{"formula": "inverse spinel SnZn2O4", "sg": "P4122", "case": "Ag interstitial defect", "xc": "HSE06", "remark": "a lower state may be missing; a charge may not be stable; this method missed its lab check on levels", "E_ZPL (electron capture, initial charge +2) [eV]": 2.44, "Franck–Condon shift for electron capture at charge +2 [eV]": 1.00, "emission peak energy for radiative electron capture in charge state +2 [eV]": 1.44, "300 K emission peak width (FWHM) for capture of a CBM electron by the +2 charge state [eV]": 0.63}
{"formula": "Si2CN4", "sg": "Aea2", "case": "vanadium incorporated on the Si sublattice", "xc": "r²SCAN with HSE06 band edges", "remark": "this method missed its lab check on levels", "zero-phonon line (ZPL) for hole capture at q = -1 [eV]": 3.10, "structural relaxation energy after a defect of charge -1 captures a hole [eV]": 0.80, "average vibrational quantum for hole capture by a center of charge -1 [meV]": 109, "lower-bound Huang-Rhys factor for capture of a hole by the defect with charge -1": 7.4, "classical nonradiative hole-trapping barrier (defect charge -1 before capture) [eV]": 1.65, "PL FWHM (300 K, hole capture, initial charge -1) [eV]": 0.70}
{"formula": "cubic Sc2O3", "sg": "Ia-3", "case": "Au incorporated on the Sc sublattice, 24d site, 6-fold O coordination, mean distance 2.12 Å", "xc": "r²SCAN with HSE06 band edges", "zero-phonon line (ZPL) for hole capture at q = -2 [eV]": 3.08, "structural relaxation energy after a defect of charge -2 captures a hole [eV]": 1.29, "average vibrational quantum for hole capture by a center of charge -2 [meV]": 45, "classical nonradiative hole-trapping barrier (defect charge -2 before capture) [eV]": 0.62, "PL FWHM (300 K, hole capture, initial charge -2) [eV]": 0.68}
{"formula": "ordered Mg0.75Cd0.25Te", "sg": "P-43m", "case": "Ta incorporated on the Mg sublattice, ordered alloy", "xc": "DD-RSH-CAM", "zero-phonon line (ZPL) for hole capture at q = 0 [eV]": 2.44, "structural relaxation energy after a defect of charge 0 captures a hole [eV]": 0.25, "average vibrational quantum for hole capture by a center of charge 0 [meV]": 23, "lower-bound Huang-Rhys factor for capture of a hole by the defect with charge 0": 10.8, "classical nonradiative hole-trapping barrier (defect charge 0 before capture) [eV]": 4.82, "luminescence band maximum for radiative capture of a hole by the defect with charge 0 [eV]": 2.19}
{"formula": "CuAu-ordered GaAlAs2", "sg": "P-4m2", "case": "Ni on Al's site, an ordered alloy", "xc": "r²SCAN with HSE06 band edges", "remark": "this method missed its lab check on levels", "E_ZPL (electron capture, initial charge 0) [eV]": 1.16}
{"formula": "zinc-blende GaP", "case": "Ca incorporated on the Ga sublattice", "xc": "r²SCAN with HSE06 band edges", "remark": "this method missed its lab check on levels", "E_ZPL (electron capture, initial charge 0) [eV]": 1.78, "Franck–Condon shift for electron capture at charge 0 [eV]": 0.33, "average phonon energy for electron capture in charge state 0 [meV]": 24, "lower bound on the Huang–Rhys factor S for electron capture in charge state 0": 13.7, "classical barrier for electron capture by multiphonon emission at a center of charge 0 [eV]": 1.62, "300 K emission peak width (FWHM) for capture of a CBM electron by the 0 charge state [eV]": 0.32}
{"formula": "Aurivillius-phase SrBi2Ta2O9", "sg": "Cmc21", "case": "interstitial Cr", "xc": "r²SCAN with HSE06 band edges", "remark": "a lower state may be missing", "E_ZPL (electron capture, initial charge +5) [eV]": 1.92, "Franck–Condon shift for electron capture at charge +5 [eV]": 1.05, "average phonon energy for electron capture in charge state +5 [meV]": 74, "classical barrier for electron capture by multiphonon emission at a center of charge +5 [eV]": 0.18, "300 K emission peak width (FWHM) for capture of a CBM electron by the +5 charge state [eV]": 0.69}
{"formula": "trigonal Te", "sg": "P3121", "case": "interstitial Cr", "xc": "DD-RSH-CAM", "remark": "an unsure finite-size correction; a lower state may be missing; a charge may not be stable; this method missed its lab check on levels", "E_ZPL (electron capture, initial charge +2) [eV]": 0.26}
{"formula": "ordered In0.75Al0.25As", "sg": "P-43m", "case": "K incorporated on the In sublattice, ordered alloy", "xc": "DD-RSH-CAM", "remark": "a charge may not be stable", "zero-phonon line (ZPL) for hole capture at q = -1 [eV]": 0.61, "structural relaxation energy after a defect of charge -1 captures a hole [eV]": 0.42, "classical nonradiative hole-trapping barrier (defect charge -1 before capture) [eV]": 0.02}
{"formula": "GaAl3P4", "sg": "P-43m", "case": "K on Al's site, an ordered alloy", "xc": "DD-RSH-CAM", "E_ZPL (electron capture, initial charge 0) [eV]": 1.29, "Franck–Condon shift for electron capture at charge 0 [eV]": 0.18, "average phonon energy for electron capture in charge state 0 [meV]": 29, "classical barrier for electron capture by multiphonon emission at a center of charge 0 [eV]": 1.74, "emission peak energy for radiative electron capture in charge state 0 [eV]": 1.11, "300 K emission peak width (FWHM) for capture of a CBM electron by the 0 charge state [eV]": 0.24}
{"formula": "tetragonal TiPbO3", "sg": "P4mm", "case": "Mn incorporated on the Ti sublattice", "xc": "HSE06", "remark": "this method missed its lab check on levels", "E_ZPL (electron capture, initial charge -1) [eV]": 1.63, "Franck–Condon shift for electron capture at charge -1 [eV]": 1.34, "average phonon energy for electron capture in charge state -1 [meV]": 70, "lower bound on the Huang–Rhys factor S for electron capture in charge state -1": 19.3, "classical barrier for electron capture by multiphonon emission at a center of charge -1 [eV]": 0.02}
{"formula": "rhombohedral Bi2Te3", "sg": "R-3m", "case": "Si on Te's site, on the 6c site with 3 Bi + 2 Te neighbours at a mean 3.36 Å", "xc": "r²SCAN+rVV10 with HSE06 band edges", "remark": "this method missed its lab check on levels", "E_ZPL (electron capture, initial charge +4) [eV]": 0.42}
{"formula": "ordered ZnSe0.25S0.75", "sg": "P-43m", "case": "Pt incorporated on the Zn sublattice, ordered alloy", "xc": "HSE06", "zero-phonon line (ZPL) for hole capture at q = -1 [eV]": 1.75, "structural relaxation energy after a defect of charge -1 captures a hole [eV]": 0.65, "average vibrational quantum for hole capture by a center of charge -1 [meV]": 18, "lower-bound Huang-Rhys factor for capture of a hole by the defect with charge -1": 36.5, "classical nonradiative hole-trapping barrier (defect charge -1 before capture) [eV]": 0.47, "luminescence band maximum for radiative capture of a hole by the defect with charge -1 [eV]": 1.10}
{"formula": "ordered Hf0.5Zr0.5O2", "sg": "P21", "case": "Sc incorporated on the Hf sublattice, ordered alloy", "xc": "r²SCAN with HSE06 band edges + a polaron self-interaction correction", "remark": "a charge may not be stable; this method missed its lab check on levels", "E_ZPL (electron capture, initial charge 0) [eV]": 4.80, "Franck–Condon shift for electron capture at charge 0 [eV]": 1.12, "average phonon energy for electron capture in charge state 0 [meV]": 53, "lower bound on the Huang–Rhys factor S for electron capture in charge state 0": 20.9, "classical barrier for electron capture by multiphonon emission at a center of charge 0 [eV]": 3.02, "300 K emission peak width (FWHM) for capture of a CBM electron by the 0 charge state [eV]": 0.65}
{"formula": "ordered In0.25Al0.75P", "sg": "P-43m", "case": "Co incorporated on the In sublattice, ordered alloy", "xc": "r²SCAN with HSE06 band edges", "remark": "this method missed its lab check on levels", "E_ZPL (electron capture, initial charge 0) [eV]": 1.73, "Franck–Condon shift for electron capture at charge 0 [eV]": 0.24, "average phonon energy for electron capture in charge state 0 [meV]": 37, "lower bound on the Huang–Rhys factor S for electron capture in charge state 0": 6.5, "classical barrier for electron capture by multiphonon emission at a center of charge 0 [eV]": 2.34, "300 K emission peak width (FWHM) for capture of a CBM electron by the 0 charge state [eV]": 0.28}
{"formula": "zinc-blende CdTe", "sg": "F-43m", "case": "interstitial Mo", "xc": "HSE06", "remark": "a lower state may be missing; this method missed its lab check on levels", "E_ZPL (electron capture, initial charge +2) [eV]": 0.98, "Franck–Condon shift for electron capture at charge +2 [eV]": 0.65}
{"formula": "3R-MoS2", "sg": "R3m", "case": "Si on S's site, on the 3a site with 3 Mo neighbours at a mean 2.40 Å", "xc": "DD-RSH-CAM", "remark": "a lower state may be missing", "E_ZPL (electron capture, initial charge 0) [eV]": 0.97, "Franck–Condon shift for electron capture at charge 0 [eV]": 0.12, "average phonon energy for electron capture in charge state 0 [meV]": 39, "lower bound on the Huang–Rhys factor S for electron capture in charge state 0": 3.0, "classical barrier for electron capture by multiphonon emission at a center of charge 0 [eV]": 1.51, "emission peak energy for radiative electron capture in charge state 0 [eV]": 0.85}
{"formula": "zinc-blende ZnS", "case": "P interstitial defect", "xc": "HSE06", "remark": "a lower state may be missing; this method missed its lab check on levels", "E_ZPL (electron capture, initial charge +1) [eV]": 1.83, "Franck–Condon shift for electron capture at charge +1 [eV]": 1.83, "average phonon energy for electron capture in charge state +1 [meV]": 19, "lower bound on the Huang–Rhys factor S for electron capture in charge state +1": 98.2, "classical barrier for electron capture by multiphonon emission at a center of charge +1 [eV]": 0.00}
{"formula": "rock-salt PbSe", "sg": "Fm-3m", "case": "W incorporated on the Pb sublattice", "xc": "r²SCAN+rVV10 with HSE06 band edges", "remark": "a charge may not be stable; this method missed its lab check on levels", "zero-phonon line (ZPL) for hole capture at q = +1 [eV]": 0.40, "structural relaxation energy after a defect of charge +1 captures a hole [eV]": 0.20, "average vibrational quantum for hole capture by a center of charge +1 [meV]": 16, "lower-bound Huang-Rhys factor for capture of a hole by the defect with charge +1": 12.5, "classical nonradiative hole-trapping barrier (defect charge +1 before capture) [eV]": 0.05}
{"formula": "B-Nb2O5", "case": "Ag interstitial defect", "xc": "HSE06", "remark": "a lower state may be missing; a charge may not be stable; this method missed its lab check on levels", "E_ZPL (electron capture, initial charge +2) [eV]": 2.85, "Franck–Condon shift for electron capture at charge +2 [eV]": 1.31, "average phonon energy for electron capture in charge state +2 [meV]": 58, "classical barrier for electron capture by multiphonon emission at a center of charge +2 [eV]": 0.46, "emission peak energy for radiative electron capture in charge state +2 [eV]": 1.54, "300 K emission peak width (FWHM) for capture of a CBM electron by the +2 charge state [eV]": 0.72}
{"formula": "ZrSiO4", "sg": "I41/amd", "case": "interstitial Au", "xc": "r²SCAN with HSE06 band edges", "remark": "a lower state may be missing; the guest may have taken a host atom's site; the carriers may be the host's own", "zero-phonon line (ZPL) for hole capture at q = -1 [eV]": 3.97, "structural relaxation energy after a defect of charge -1 captures a hole [eV]": 2.09, "PL FWHM (300 K, hole capture, initial charge -1) [eV]": 0.83}
{"formula": "1T-HfS2", "case": "Ag incorporated on the Hf sublattice", "xc": "r²SCAN+rVV10 with HSE06 band edges", "remark": "a lower state may be missing", "zero-phonon line (ZPL) for hole capture at q = -2 [eV]": 0.94, "structural relaxation energy after a defect of charge -2 captures a hole [eV]": 0.48, "average vibrational quantum for hole capture by a center of charge -2 [meV]": 22, "lower-bound Huang-Rhys factor for capture of a hole by the defect with charge -2": 21.2, "classical nonradiative hole-trapping barrier (defect charge -2 before capture) [eV]": 0.11, "PL FWHM (300 K, hole capture, initial charge -2) [eV]": 0.38}
{"formula": "ordered Mg0.25Zn0.75Se", "sg": "P-43m", "case": "Zr incorporated on the Zn sublattice, ordered alloy", "xc": "r²SCAN with HSE06 band edges", "zero-phonon line (ZPL) for hole capture at q = +1 [eV]": 1.46, "structural relaxation energy after a defect of charge +1 captures a hole [eV]": 0.35, "average vibrational quantum for hole capture by a center of charge +1 [meV]": 26, "lower-bound Huang-Rhys factor for capture of a hole by the defect with charge +1": 13.7, "classical nonradiative hole-trapping barrier (defect charge +1 before capture) [eV]": 0.86, "PL FWHM (300 K, hole capture, initial charge +1) [eV]": 0.33}
{"formula": "ordered GeSe0.75S0.25", "sg": "P-1", "case": "Sn incorporated on the S sublattice, ordered alloy", "xc": "r²SCAN+rVV10 with HSE06 band edges", "remark": "a lower state may be missing; a charge may not be stable", "E_ZPL (electron capture, initial charge 0) [eV]": 0.74, "Franck–Condon shift for electron capture at charge 0 [eV]": 0.24, "average phonon energy for electron capture in charge state 0 [meV]": 16, "lower bound on the Huang–Rhys factor S for electron capture in charge state 0": 15.4, "classical barrier for electron capture by multiphonon emission at a center of charge 0 [eV]": 0.25, "300 K emission peak width (FWHM) for capture of a CBM electron by the 0 charge state [eV]": 0.27}
{"formula": "ordered Ga0.5Al0.5Sb", "sg": "P-4m2", "case": "C incorporated on the Al sublattice, ordered alloy", "xc": "r²SCAN+rVV10 with HSE06 band edges", "remark": "this method missed its lab check on levels", "zero-phonon line (ZPL) for hole capture at q = 0 [eV]": 0.67, "structural relaxation energy after a defect of charge 0 captures a hole [eV]": 0.08, "PL FWHM (300 K, hole capture, initial charge 0) [eV]": 0.15}
{"formula": "ordered AlSb0.75As0.25", "sg": "P-43m", "case": "Pd incorporated on the Al sublattice, ordered alloy", "xc": "HSE06", "E_ZPL (electron capture, initial charge 0) [eV]": 0.80, "Franck–Condon shift for electron capture at charge 0 [eV]": 0.17, "average phonon energy for electron capture in charge state 0 [meV]": 22, "lower bound on the Huang–Rhys factor S for electron capture in charge state 0": 7.9, "classical barrier for electron capture by multiphonon emission at a center of charge 0 [eV]": 0.57, "emission peak energy for radiative electron capture in charge state 0 [eV]": 0.63}
{"formula": "ordered Ga0.125Al0.875N", "sg": "Cm", "case": "Mn incorporated on the Ga sublattice, ordered alloy", "xc": "DD-RSH-CAM", "remark": "this method missed its lab check on levels", "E_ZPL (electron capture, initial charge 0) [eV]": 3.67, "Franck–Condon shift for electron capture at charge 0 [eV]": 0.88, "average phonon energy for electron capture in charge state 0 [meV]": 88, "lower bound on the Huang–Rhys factor S for electron capture in charge state 0": 10.1, "classical barrier for electron capture by multiphonon emission at a center of charge 0 [eV]": 2.19, "emission peak energy for radiative electron capture in charge state 0 [eV]": 2.78}
{"formula": "Al7BN8", "sg": "Cm", "case": "vanadium (V, which isn't a vacancy) on B's site, an ordered alloy", "xc": "HSE06", "remark": "this method missed its lab check on levels", "E_ZPL (electron capture, initial charge +1) [eV]": 3.17, "Franck–Condon shift for electron capture at charge +1 [eV]": 0.87, "average phonon energy for electron capture in charge state +1 [meV]": 94, "lower bound on the Huang–Rhys factor S for electron capture in charge state +1": 9.2, "classical barrier for electron capture by multiphonon emission at a center of charge +1 [eV]": 1.51, "emission peak energy for radiative electron capture in charge state +1 [eV]": 2.30}
{"formula": "rhombohedral TiBaO3", "sg": "R3m", "case": "Pt incorporated on the Ba sublattice", "xc": "DD-RSH-CAM", "E_ZPL (electron capture, initial charge +1) [eV]": 3.01, "Franck–Condon shift for electron capture at charge +1 [eV]": 1.18, "average phonon energy for electron capture in charge state +1 [meV]": 71, "lower bound on the Huang–Rhys factor S for electron capture in charge state +1": 16.7, "classical barrier for electron capture by multiphonon emission at a center of charge +1 [eV]": 0.71, "emission peak energy for radiative electron capture in charge state +1 [eV]": 1.83}